With ωB97M-V/C-PCM//B3LYP-D4, we obtain for Si–Ge bond cleavage in Si(GeH$_3$)(OH)$_2$-GeH$_3$ (a cluster model of SiGe) by HF in aqueous solution (microsolvated with 1 extra H2O, 1 mol·L⁻¹ etchant, associative (via adduct)) (remark: this method missed its lab check; the change with temperature is unreliable; ωB97M-V's barriers for Ge and SiGe are far above those from measured etch rates) a log10 of the Eyring rate constant per bond (s⁻¹) at 80 °C and 1 M etchant of -0.9.
Calculations on the aqueous cleavage of the Si-O bond of Si(CF$_3$)(OH)$_2$-OSiH$_3$ (a cluster model of a low-k film or a silane's monolayer) by HF with H$_3$O⁺ (with 3 extra water molecules treated explicitly, 1 mol L⁻¹ preassembled etchant, via an associative pathway) with r²SCAN-D4/SMD//B3LYP-D4 (remark: this method missed its lab check; the change with temperature is unreliable) yield a common logarithm of the transition-state theory (TST) rate per bond per second with 1 molar pre-associated etchant at 80 °C of 5.6.
Calculations on HF$_2$⁻ attack on cluster-modeled low-k organosilicate (Si(CH$_3$)(OH)$_2$-OSiH$_3$) in water with Si-O bond rupture (4 additional explicit water molecules, 1 M etchant, associative mechanism) with ωB97M-V/C-PCM//B3LYP-D4 (remark: this method missed its lab check; the change with temperature is unreliable) yield a log10 of the Eyring rate constant per bond (s⁻¹) at 80 °C and 1 M etchant of 2.7.
With ωB97M-V/C-PCM//B3LYP-D4, we obtain for the aqueous SiF$_3$-NHBH$_2$ + F⁻ reaction (Si–N cleavage, SiBN cluster model) (3 additional explicit water molecules, 1 M etchant, associative mechanism) (remark: this method missed its lab check; the change with temperature is unreliable; ωB97M-V's Si-N barriers are far below those from measured etch rates) a log10 of the Eyring rate constant per bond (s⁻¹) at 80 °C and 1 M etchant of 0.9.
With DLPNO-CCSD(T)/CBS//B3LYP-D4 plus ωB97M-V/SMD solvation, we obtain for Si–H bond cleavage in the silicon cluster model SiH(SiH$_3$)F-H by OH⁻ in aqueous solution (3 additional explicit water molecules, 1 M etchant, associative mechanism) (remark: this method missed its lab check; the change with temperature is unreliable; another path, with a much lower barrier, may be taken instead; rough, as its top isn't a saddle) a log10 of the Eyring rate constant per bond (s⁻¹) at 80 °C and 1 M etchant of 6.4.
Calculations on the aqueous cleavage of the Si-N bond of SiF3-NHSi(CH3)3 (a cluster model of SiCN) by water (helped by H3PO4) (3 further explicit waters, etchant at 1 mol/L, associative path) with LC-ωPBE-D3(BJ)/SMD//B3LYP-D4 (remark: this method missed its lab check; the change with temperature is unreliable; ωB97M-V's Si-N barriers are far below those from measured etch rates) yield a log10 of the Eyring rate constant per bond (s⁻¹) at 80 °C and 1 M etchant of 3.3 and a log10 of the Eyring rate constant per bond (s⁻¹) at 160 °C and 1 M etchant of 5.3.
With r²SCAN-D4/SMD//B3LYP-D4, we obtain for the aqueous oxidation of the Ge-Si bond of GeH(SiH3)(OH)-SiH3 (a cluster model of SiGe) by H2O2 with HF (3 further explicit waters, etchant at 1 mol/L, its parts already together, multistep oxidation) (remark: this method missed its lab check; the change with temperature is unreliable; ωB97M-V's barriers for Ge and SiGe are far above those from measured etch rates) a common logarithm of the transition-state theory (TST) rate per bond per second with 1 molar pre-associated etchant at 80 °C of 2.4.
With r²SCAN-D4/SMD//B3LYP-D4, we obtain for aqueous-phase H$_3$PO$_4$ attack cleaving the B–O linkage of a B(OH)$_2$-OSi(OH)$_3$ cluster representing borosilicate glass (no additional explicit H2O molecules, 1 mol/L etchant, associative route) (remark: this method missed its lab check; the change with temperature is unreliable) a log10 of the Eyring rate constant per bond (s⁻¹) at 80 °C and 1 M etchant of 4.2 and a log10 of the Eyring rate constant per bond (s⁻¹) at 160 °C and 1 M etchant of 4.1.
With r²SCAN-D4/SMD//B3LYP-D4, we obtain for Ge–O bond cleavage in Ge(OGeH$_3$)(OH)$_2$-OGeH$_3$ (a cluster model of GeO$_2$) by H$_3$PO$_4$ in aqueous solution (3 additional explicit water molecules, 1 M etchant, associative mechanism) (remark: this method missed its lab check; the change with temperature is unreliable) a log10 of the Eyring rate constant per bond (s⁻¹) at 80 °C and 1 M etchant of 7.5 and a log10 of the Eyring rate constant per bond (s⁻¹) at 160 °C and 1 M etchant of 6.4.
Calculations on the attack of aqueous F⁻, accompanied by NH$_4$⁺, on SiGe (modeled by the SiH$_2$(GeH$_3$)-GeH$_3$ cluster) with rupture of the Si–Ge bond (with 3 extra water molecules treated explicitly, 1 mol L⁻¹ preassembled etchant, via an associative pathway) with ωB97M-V/C-PCM//B3LYP-D4 (remark: this method missed its lab check; the change with temperature is unreliable; ωB97M-V's barriers for Ge and SiGe are far above those from measured etch rates) yield a common logarithm of the transition-state theory (TST) rate per bond per second with 1 molar pre-associated etchant at 80 °C of -0.4.
With r²SCAN-D4/SMD//B3LYP-D4, we obtain for the aqueous cleavage of the Si-Si bond of Si(OH)3-SiH2SiH3 (a cluster model of silicon) by HF (3 further explicit waters, etchant at 1 mol/L, associative path) (remark: this method missed its lab check; the change with temperature is unreliable) a log10 of the Eyring rate constant per bond (s⁻¹) at 80 °C and 1 M etchant of 2.5.
Calculations on rupture of the In-N linkage in the In(OH)F(H$_2$O)-NHIn(OH)$_2$(H$_2$O) cluster (a model of InN) by H$_2$O$_2$ with its O-O bond intact, in water (3 additional explicit water molecules, 1 M etchant, pathway in which the metal first binds the incoming group) with ωB97M-V/C-PCM//B3LYP-D4 (remark: this method missed its lab check; the change with temperature is unreliable; the metal has fewer neighbors than in many solids, so may react far more easily than its film; the metal may hold too few waters; ωB97M-V's barriers on metals are below measured ones; forms with a further bridge, which can be much lower, were left out) yield a log10 of the Eyring rate constant per bond (s⁻¹) at 80 °C and 1 M etchant of 2.1.
With LC-ωPBE-D3(BJ)/SMD//B3LYP-D4, we obtain for the aqueous cleavage of the Ta-O bond of TaO(OH)2-OTaO(OH)2 (a cluster model of Ta2O5) by acid hydrolysis with H3O⁺ (3 further explicit waters, etchant at 1 mol/L, hydrolysis) (remark: this method missed its lab check; the change with temperature is unreliable; the metal has fewer neighbors than in many solids, so may react far more easily than its film; the metal may hold too few waters; ωB97M-V's barriers on metals are below measured ones; forms with a further bridge, which can be much lower, were left out) a log10 of the Eyring rate constant per bond (s⁻¹) at 80 °C and 1 M etchant of 2.6 and a log10 of the Eyring rate constant per bond (s⁻¹) at 160 °C and 1 M etchant of 4.4.
Calculations on Zr–O bond cleavage in Zr(OH)$_3$-OZr(OH)$_3$ (a cluster model of ZrO$_2$) by OH⁻ in aqueous solution (6 extra explicit H2O, [etchant] = 1 M, hydrolysis pathway) with PBE0-D3(BJ)/SMD//B3LYP-D4 (remark: this method missed its lab check; the change with temperature is unreliable; the metal has fewer neighbors than in many solids, so may react far more easily than its film; the metal may hold too few waters; ωB97M-V's barriers on metals are below measured ones; forms with a further bridge, which can be much lower, were left out) yield a log10 of the Eyring rate constant per bond (s⁻¹) at 80 °C and 1 M etchant of 7.4.
With ωB97M-V/C-PCM//B3LYP-D4, we obtain for the aqueous cleavage of the Si-O bond of Si(OH)3-OGe(OH)3 (a cluster model of SiGe's oxide) by water (helped by NH3) (3 further explicit waters, etchant at 1 mol/L, associative path) (remark: this method missed its lab check; the change with temperature is unreliable) a log10 of the Eyring rate constant per bond (s⁻¹) at 80 °C and 1 M etchant of 1.9.
Calculations on Si–O bond cleavage in Si(OH)$_3$-OSi(OSiH$_3$)$_3$ (a cluster model of SiO$_2$) by H$_3$PO$_4$ in aqueous solution (3 additional explicit water molecules, 1 M etchant, associative mechanism) with ωB97M-V/C-PCM//B3LYP-D4 (remark: this method missed its lab check; the change with temperature is unreliable) yield a log10 of the Eyring rate constant per bond (s⁻¹) at 80 °C and 1 M etchant of 1.8 and a log10 of the Eyring rate constant per bond (s⁻¹) at 160 °C and 1 M etchant of 1.6.
With r²SCAN-D4/SMD//B3LYP-D4, we obtain for the scission by aqueous OH⁻ of the Zr–N bond in a Zr(OH)$_3$-NHZr(OH)$_3$ cluster modeling the oxidized surface of zirconium nitride (3 extra explicit H2O, [etchant] = 1 M, hydrolysis pathway) (remark: this method missed its lab check; the change with temperature is unreliable; the metal has fewer neighbors than in many solids, so may react far more easily than its film; the metal may hold too few waters; ωB97M-V's barriers on metals are below measured ones; forms with a further bridge, which can be much lower, were left out) a log10 of the Eyring rate constant per bond (s⁻¹) at 80 °C and 1 M etchant of 5.3.
With PBE0-D3(BJ)/SMD//B3LYP-D4, we obtain for the aqueous cleavage of the Si-Cl bond of Si(SiH3)3-Cl (a cluster model of silicon after a halogen's etch) by HF (2 further explicit waters, etchant at 1 mol/L, associative path) (remark: this method missed its lab check; the change with temperature is unreliable) a log10 of the Eyring rate constant per bond (s⁻¹) at 80 °C and 1 M etchant of 1.2.
With PBE0-D3(BJ)/SMD//B3LYP-D4, we obtain for the aqueous cleavage of the Sn-O bond of Sn(CH3)2(OH)-OSn(OH)2CH3 (a cluster model of a tin-oxo resist) by acid hydrolysis with H3O⁺ (3 further explicit waters, etchant at 1 mol/L, hydrolysis) (remark: this method missed its lab check; the change with temperature is unreliable; rough, as its top isn't a saddle; the metal has fewer neighbors than in many solids, so may react far more easily than its film; the metal may hold too few waters; ωB97M-V's barriers on metals are below measured ones; forms with a further bridge, which can be much lower, were left out) a log10 of the Eyring rate constant per bond (s⁻¹) at 80 °C and 1 M etchant of 7.7 and a log10 of the Eyring rate constant per bond (s⁻¹) at 160 °C and 1 M etchant of 8.8.
Calculations on the aqueous oxidation of the Ge-Ge bond of Ge(OH)2-Ge on an edge of a ten-atom cage cut from germanium and capped with H, as on a (100) face (a cluster model of germanium) by HO2⁻ (3 further explicit waters, etchant at 1 mol/L, multistep oxidation) with PBE0-D3(BJ)/SMD//B3LYP-D4 (remark: this method missed its lab check; the change with temperature is unreliable; ωB97M-V's barriers for Ge and SiGe are far above those from measured etch rates) yield a log10 of the Eyring rate constant per bond (s⁻¹) at 80 °C and 1 M etchant of 3.2.
With PBE0-D3(BJ)/SMD//B3LYP-D4, we obtain for B-O cleavage by aqueous OH⁻ etchant in a B(OH)$_2$-OSi(OH)$_3$ cluster model of BSG (borosilicate glass) (4 additional explicit water molecules, 1 M etchant, associative mechanism) (remark: this method missed its lab check; the change with temperature is unreliable) a log10 of the Eyring rate constant per bond (s⁻¹) at 80 °C and 1 M etchant of 6.5.
With r²SCAN-D4/SMD//B3LYP-D4, we obtain for Ge–Si bond cleavage in GeH$_2$F-SiH$_3$ (a cluster model of SiGe) by OH⁻ in aqueous solution (3 additional explicit water molecules, 1 M etchant, associative mechanism) (remark: this method missed its lab check; the change with temperature is unreliable; ωB97M-V's barriers for Ge and SiGe are far above those from measured etch rates) a log10 of the Eyring rate constant per bond (s⁻¹) at 80 °C and 1 M etchant of -1.1.
Calculations on the aqueous cleavage of the Si-O bond of Si(CH2CH2CF3)(OH)2-OSiH3 (a cluster model of a low-k film or a silane's monolayer) by HF (3 further explicit waters, etchant at 1 mol/L, associative path) with LC-ωPBE-D3(BJ)/SMD//B3LYP-D4 (remark: this method missed its lab check; the change with temperature is unreliable) yield a log10 of the Eyring rate constant per bond (s⁻¹) at 80 °C and 1 M etchant of 1.4.
With ωB97M-V/C-PCM//B3LYP-D4, we obtain for the aqueous cleavage of the Sn-O bond of Sn(OH)3-OGa(OH)2(H2O) (a cluster model of an oxide of In, Ga, Zn or Sn, such as IGZO or ITO) by oxalic acid (3 additional explicit water molecules, 1 M etchant, pathway in which the metal first binds the incoming group) (remark: this method missed its lab check; rough, as its top isn't a saddle; the metal has fewer neighbors than in many solids, so may react far more easily than its film; the metal may hold too few waters; ωB97M-V's barriers on metals are below measured ones; forms with a further bridge, which can be much lower, were left out) a log10 of the Eyring rate constant per bond (s⁻¹) at 25 °C and 1 M etchant of 2.2.
Calculations on H$_3$PO$_4$-assisted hydrolysis of the Ge–Si bond in the SiGe cluster model Ge(SiH$_3$)$_3$-SiH$_3$ in aqueous solution (3 more waters included explicitly, 1 mol dm⁻³ etchant, proceeds directly with no adduct) with PBE0-D3(BJ)/SMD//B3LYP-D4 (remark: this method missed its lab check; the change with temperature is unreliable; ωB97M-V's barriers for Ge and SiGe are far above those from measured etch rates) yield a log10 of the Eyring rate constant per bond (s⁻¹) at 80 °C and 1 M etchant of -18.1 and a log10 of the Eyring rate constant per bond (s⁻¹) at 160 °C and 1 M etchant of -13.9.
With ωB97M-V/C-PCM//B3LYP-D4, we obtain for Sn–O bond cleavage in Sn(OH)$_3$-OSn(OH)$_3$ (a cluster model of SnO$_2$) by HF$_2$⁻ in aqueous solution (2 additional explicit water molecules, 1 M etchant, pathway in which the metal first binds the incoming group) (remark: this method missed its lab check; the change with temperature is unreliable; the metal has fewer neighbors than in many solids, so may react far more easily than its film; the metal may hold too few waters; ωB97M-V's barriers on metals are below measured ones; forms with a further bridge, which can be much lower, were left out) a log10 of the Eyring rate constant per bond (s⁻¹) at 80 °C and 1 M etchant of 5.0.
Calculations on the wet-chemical oxidation of the Si-C bond in a SiOCH low-k dielectric (Si(OH)$_2$F-CH$_3$ cluster) by aqueous H$_2$SO$_5$ (stepwise oxidation by 1 molar preassociated etchant with 3 added explicit waters) with ωB97M-V/C-PCM//B3LYP-D4 (remark: this method missed its lab check; the change with temperature is unreliable; probably too high, as this functional overestimates saddles with a long O-O bond) yield a common logarithm of the transition-state theory (TST) rate per bond per second with 1 molar pre-associated etchant at 80 °C of -9.6 and a common logarithm of the transition-state theory (TST) rate per bond per second with 1 molar pre-associated etchant at 130 °C of -8.0.
With r²SCAN-D4/SMD//B3LYP-D4, we obtain for the aqueous oxidation of the Ge-Ge bond of Ge(OGeH3)3-GeH3 (a cluster model of germanium under its native oxide) by HO2⁻ (reactants plus 3 explicit H2O, etchant conc. 1 M, multistep oxidative route) (remark: this method missed its lab check; the change with temperature is unreliable; ωB97M-V's barriers for Ge and SiGe are far above those from measured etch rates) a log10 of the Eyring rate constant per bond (s⁻¹) at 80 °C and 1 M etchant of 7.8.
Calculations on the aqueous cleavage of the Ga-O bond of [Ga(OH)3-OSi(OH)3]⁻ (a cluster model of a silicate of Ga) by OH⁻ (3 further explicit waters, etchant at 1 mol/L, hydrolysis) with r²SCAN-D4/SMD//B3LYP-D4 (remark: this method missed its lab check; the change with temperature is unreliable; continuum solvation is poor at so high a charge; the metal has fewer neighbors than in many solids, so may react far more easily than its film; the metal may hold too few waters; ωB97M-V's barriers on metals are below measured ones; forms with a further bridge, which can be much lower, were left out) yield a log10 of the Eyring rate constant per bond (s⁻¹) at 80 °C and 1 M etchant of 8.1.
With ωB97M-V/C-PCM//B3LYP-D4, we obtain for Ge–O rupture in Ge(GeH$_3$)$_2$(OH)–OGeH$_3$ by HCl in aqueous medium (cluster model, native GeOx) (with 3 extra water molecules treated explicitly, 1 mol L⁻¹ preassembled etchant, via an associative pathway) (remark: this method missed its lab check; the change with temperature is unreliable) a common logarithm of the transition-state theory (TST) rate per bond per second with 1 molar pre-associated etchant at 80 °C of 9.6.
With ωB97M-V/C-PCM//B3LYP-D4, we obtain for the H$_2$O$_2$-induced oxidation in water of the Si–Ge linkage in a SiH$_2$(GeH$_3$)–GeH$_3$ cluster representing SiGe (microsolvated with 1 extra H2O, 1 mol·L⁻¹ etchant, oxidation in a single step) (remark: this method missed its lab check; the change with temperature is unreliable; ωB97M-V's barriers for Ge and SiGe are far above those from measured etch rates) a log10 of the Eyring rate constant per bond (s⁻¹) at 80 °C and 1 M etchant of -10.4.
Calculations on hydrolytic Si–N scission mediated by aqueous H$_3$PO$_4$ in a Si(OH)$_3$-NHSi(NH$_2$)$_3$ cluster representing silicon nitride (3 additional explicit water molecules, 1 M etchant, associative mechanism) with r²SCAN-D4/SMD//B3LYP-D4 (remark: this method missed its lab check; the change with temperature is unreliable; ωB97M-V's Si-N barriers are far below those from measured etch rates) yield a log10 of the Eyring rate constant per bond (s⁻¹) at 80 °C and 1 M etchant of 3.9 and a log10 of the Eyring rate constant per bond (s⁻¹) at 160 °C and 1 M etchant of 5.5.